compound & space group & functional & ΔEf [eV atom⁻¹] \\
\hline
Ti2SnBaO6 & P4/mmm & SevenNet-0 (machine-learned potential) & -2.7 \\